Computed values

Be2Hg4TeSe5 in Cm, -4.5% biaxial strain in the (001) plane, other dimensions held by r²SCAN => strain energy E_s 45.76 meV/atom, avg. in-plane stress (+ = tension) -6.946 GPa
IrAgK2Cl6 in P-3m1, uniaxially strained by +0.5% along [1-100] by GGA-PBEsol => strain energy E_s 0.043 meV/atom, tension-positive uniaxial stress 0.097 GPa
B3 ZnO, uniaxially strained by -2.4% along [110] by optB86b-vdW => strain energy E_s 2.497 meV/atom, tension-positive uniaxial stress -2.671 GPa
MoScN3 in Ama2, ε_biax = +3% in the (100) plane by MACE-MPA-0 (machine-learned potential) => strain energy E_s 9.699 meV/atom, avg. in-plane stress (+ = tension) 3.488 GPa
AlWO4 in C2/m, ε_biax = -0.5% in the (010) plane by r²SCAN => strain energy E_s 0.819 meV/atom, avg. in-plane stress (+ = tension) -2.685 GPa
anti-ReO3 Cu3N, uniaxially strained by +3% along [111] by r²SCAN => strain energy E_s 2.139 meV/atom, tension-positive uniaxial stress 1.731 GPa
KIF2 in P63/mmc, under biaxial strain of +3% in the (10-10) plane, other dimensions fixed by GGA-PBEsol => strain energy E_s 4.185 meV/atom, avg. in-plane stress (+ = tension) 1.084 GPa
PdPtLa2P2 in P-6m2, ε_biax = +2% in the (0001) plane by PET-OMat-S (machine-learned potential) => strain energy E_s 10.63 meV/atom, avg. in-plane stress (+ = tension) 3.975 GPa
ZnBeSe2 in P3m1, uniaxially strained by -1.5% along [0001] by GGA-PBEsol => strain energy E_s 1.994 meV/atom, tension-positive uniaxial stress -2.117 GPa
AlIn3O6 in P-6m2, uniaxially strained by +1.6% along [11-20] by MACE-MPA-0 (machine-learned potential) => strain energy E_s 1.370 meV/atom, tension-positive uniaxial stress 2.147 GPa
PtRbO6I in P312, under biaxial strain of +1.6% in the (11-20) plane, other dimensions fixed by PET-OMat-S (machine-learned potential) => strain energy E_s 3.075 meV/atom, avg. in-plane stress (+ = tension) 1.730 GPa
Li3Cl2At in Imm2, ε_biax = -1.2% in the (001) plane by GGA-PBEsol => strain energy E_s 0.307 meV/atom, avg. in-plane stress (+ = tension) -0.167 GPa
IrAsTe in Pmn21, ε_biax = -1% in the (100) plane by rSCAN => strain energy E_s 3.792 meV/atom, avg. in-plane stress (+ = tension) -2.953 GPa
Al3NP2 in P3m1, under biaxial strain of -3% in the (0001) plane, other dimensions fixed by PET-OMat-S+D3(BJ) (machine-learned potential) => strain energy E_s 21.98 meV/atom, avg. in-plane stress (+ = tension) -7.399 GPa
Sn2Ge2SSe3 in R3m, uniaxial [11-20] strain of +1.5%, laterally clamped by GGA-PBEsol (remark: doubtful: it relaxed to a cell whose proportions differ from the given one's by over 8%) => strain energy E_s 1.618 meV/atom, tension-positive uniaxial stress 1.455 GPa
Al2Hf3B4 in R32, uniaxially strained by +0.8% along [1-100] by PET-OMAD-S (machine-learned potential) => strain energy E_s 0.684 meV/atom, tension-positive uniaxial stress 2.217 GPa
hexagonal TiB2, uniaxially strained by -1.5% along [11-20] by CHGNet 0.3.0 (machine-learned potential) => strain energy E_s 1.068 meV/atom, tension-positive uniaxial stress -2.924 GPa
Ag2SrBaP2 in P-3m1, ε_biax = -3.6% in the (0001) plane by PBEsol+SOC => strain energy E_s 30.27 meV/atom, avg. in-plane stress (+ = tension) -5.993 GPa
kesterite ZnCu2GeTe4, ε_biax = +1% in the (110) plane by DFT-LDA => strain energy E_s 1.748 meV/atom, avg. in-plane stress (+ = tension) 1.066 GPa
TiO2 in Pna21, +1% uniaxial strain along [010] by LDA+U => strain energy E_s 0.233 meV/atom, tension-positive uniaxial stress 0.309 GPa
Zr3SSe5 in P3m1, ε_biax = +1% in the (0001) plane by r2SCAN+D3(BJ) => strain energy E_s 2.221 meV/atom, avg. in-plane stress (+ = tension) 1.392 GPa
TaBi2NaO6 in R3, ε_biax = +1.5% in the (10-10) plane by SevenNet-l3i5 (machine-learned potential) => strain energy E_s 1.605 meV/atom, avg. in-plane stress (+ = tension) 1.125 GPa
Pb5SnS2Te4 in Pm, -1.2% biaxial strain in the (100) plane by GGA-PBEsol => strain energy E_s 2.060 meV/atom, avg. in-plane stress (+ = tension) -0.918 GPa
CdGa4Bi4Te in R3m, +1.5% biaxial strain in the (11-20) plane by PET-OMat-S+D3(BJ) (machine-learned potential) => strain energy E_s 3.495 meV/atom, avg. in-plane stress (+ = tension) 1.112 GPa